We ran r²SCAN on monoclinic ordered Ga0.5Al0.5BP2 in Cm and found that its a-axis lattice constant is 11.61 Å, its b-axis lattice constant is 3.498 Å, its unit cell dimension c is 6.250 Å, its density ρ is 3.210 g/cm3, its mean distance to the closest neighbouring atom is 2.078 Å and its β (conventional cell) is 99.03 deg.
We ran PBEsol on trigonal Al5Ga in P-3m1 and found that its a-axis lattice constant is 2.863 Å, its unit cell dimension c is 13.81 Å, its density ρ is 3.467 g/cm3 and its mean distance to the closest neighbouring atom is 2.830 Å.
When trigonal BaIrO6Pd in P312 (-2.4% isotropic strain within the (0001) plane) is calculated with r²SCAN, the a-axis lattice constant is 5.103 Å, the unit cell dimension c is 5.921 Å, the density ρ is 6.615 g/cm3, the mean distance to the closest neighbouring atom is 2.012 Å, the minimum first-shell distance around Pd is 1.982 Å and the longest Pd–X distance (X = first-shell neighbor) is 1.982 Å.
We ran r²SCAN on tetragonal AsO5Ta in P4/nmm and found that its a-axis lattice constant is 6.713 Å, its unit cell dimension c is 3.964 Å and its density ρ is 6.244 g/cm3.
When CdPb3Sn2S6 in Pm (at 3 GPa) is calculated with PBEsol, the a-axis lattice constant is 5.730 Å, the b-axis lattice constant is 3.993 Å, the unit cell dimension c is 12.07 Å, the density ρ is 6.999 g/cm3, the mean distance to the closest neighbouring atom is 2.777 Å and the minimum first-shell distance around Sn is 2.737 Å.
We ran rVV10 on triclinic AsBrS in P-1 (4 GPa) and found that its a-axis lattice constant is 3.675 Å, its b-axis lattice constant is 6.363 Å, its unit cell dimension c is 6.807 Å, its density ρ is 4.490 g/cm3, its mean distance to the closest neighbouring atom is 2.576 Å and its minimum first-shell distance around As is 2.439 Å.
We ran r²SCAN on HfNb5Pd2 in Immm (-1% biaxial strain in the (100) plane) and found that its a-axis lattice constant is 3.592 Å, its b-axis lattice constant is 4.367 Å, its unit cell dimension c is 17.82 Å, its density ρ is 10.16 g/cm3, its mean distance to the closest neighbouring atom is 2.769 Å and its minimum first-shell distance around Pd is 2.736 Å.
We ran r²SCAN on tetragonal AgGa2Zr in P4/mmm (6 GPa) and found that its a-axis lattice constant is 4.143 Å, its unit cell dimension c is 3.891 Å, its density ρ is 8.418 g/cm3, its mean distance to the closest neighbouring atom is 2.842 Å, its minimum first-shell distance around Ag is 2.842 Å and its longest Ag–X distance (X = first-shell neighbor) is 2.929 Å.
When SbI3Br2Cl6 in P-1 (at 3 GPa) is calculated with r2SCAN+D3(BJ), the a-axis lattice constant is 6.782 Å, the b-axis lattice constant is 6.741 Å, the unit cell dimension c is 7.458 Å, the density ρ is 4.354 g/cm3, the mean distance to the closest neighbouring atom is 2.460 Å and the minimum first-shell distance around Br is 2.491 Å.
When AlBN2 in Pmn21 (-1% biaxial strain in the (001) plane) is calculated with r²SCAN, the a-axis lattice constant is 2.802 Å, the b-axis lattice constant is 4.966 Å, the unit cell dimension c is 4.547 Å, the density ρ is 3.454 g/cm3, the mean distance to the closest neighbouring atom is 1.631 Å and the minimum first-shell distance around N is 1.535 Å.
We ran r²SCAN on HfRh2Ga in I4/mmm and found that its a-axis lattice constant is 4.209 Å, its unit cell dimension c is 6.899 Å, its density ρ is 12.33 g/cm3 and its mean distance to the closest neighbouring atom is 2.721 Å.
We ran r²SCAN on orthorhombic CuTa in Pmmn and found that its a-axis lattice constant is 2.952 Å, its b-axis lattice constant is 3.548 Å, its unit cell dimension c is 5.729 Å, its density ρ is 13.53 g/cm3 and its mean distance to the closest neighbouring atom is 2.639 Å.
We ran HSE06 on rhombohedral ordered Mg0.2Cd0.4Zn0.4Te in R3m and found that its a-axis lattice constant is 4.503 Å, its unit cell dimension c is 55.47 Å, its density ρ is 5.206 g/cm3 and its mean distance to the closest neighbouring atom is 2.729 Å.
We ran r²SCAN on trigonal CGeSi in P3m1 and found that its a-axis lattice constant is 3.346 Å, its unit cell dimension c is 8.673 Å, its density ρ is 4.453 g/cm3, its mean distance to the closest neighbouring atom is 1.967 Å, its minimum first-shell distance around Ge is 1.977 Å and its longest Ge–X distance (X = first-shell neighbor) is 2.041 Å.
We ran r²SCAN on triclinic Ga2SSeTe2Zn in P1 (-0.8% isotropic strain within the (100) plane) and found that its a-axis lattice constant is 5.793 Å, its b-axis lattice constant is 5.785 Å, its unit cell dimension c is 6.808 Å, its density ρ is 5.112 g/cm3, its mean distance to the closest neighbouring atom is 2.421 Å and its minimum first-shell distance around S is 2.309 Å.
When InAl3P2As2 in R3m (at 6 GPa) is calculated with r²SCAN, the a-axis lattice constant is 3.929 Å, the unit cell dimension c is 38.52 Å, the density ρ is 3.942 g/cm3, the mean distance to the closest neighbouring atom is 2.363 Å, the minimum first-shell distance around In is 2.457 Å and the longest In–X distance (X = first-shell neighbor) is 2.568 Å.